CaPdCuGa (space group R3m), neutral Pd-on-Ca antisite, 32 atoms per supercell by DFT-r2SCAN => DOS within ~0.4 eV of E_F 0.398 states/eV per atom
KNa2AsI6 (space group R3), Zn substituting for As, 1 in 4 by DFT-r2SCAN => a-axis lattice constant 7.953 Å, lattice parameter c 21.78 Å, average of the 6 shortest interatomic distances from the doping site 2.863 Å, atomic volume change ΔΩ/Ω_0 -0.460 %